Simulation summary

formula & space group & system & functional & remark & substitution energy [eV] \\
\hline
ordered Hf$_{0.75}$Zr$_{0.25}$O$_2$ & No. 115 & tantalum-on-hafnium substitution (Ta$_\text{Hf}$) (site 2 of 2), sublattice concentration 1/12 & DFT-PBEsol & doubtful & 3.49 \\
Mo$_6$PtAl & No. 200 & silicon-on-aluminum substitution (Si$_\text{Al}$), sublattice concentration 1/4 & DFT-PBE & - & -0.35 \\
mercuric sulfate & - & aluminum-on-mercury substitution (Al$_\text{Hg}$) in a sheet, sublattice concentration 1/4 & SevenNet-l3i5 (machine-learned potential) & - & -5.97 \\
Ga$_3$PAs$_2$ & No. 8 & germanium-on-arsenic substitution (Ge$_\text{As}$) (site 1 of 4), sublattice concentration 1/8 & PBE+D3(BJ) & - & 1.14 \\